Calculations on Sr4CuGa3 (Pmm2) with DFT (r2SCAN) yield a bulk modulus B$_0$ of 31 GPa.

With DFT (r2SCAN), we obtain for CdAl$_{10}$O$_{16}$ (R3m) a G of 101 GPa and a Young's modulus of 260 GPa.